rhombohedral GeTe [R3m], polar rhombohedral structure, in hydrostatic tension by PBEsol → hydrostatic tensile stress (at 8% mean linear strain) 3.84 GPa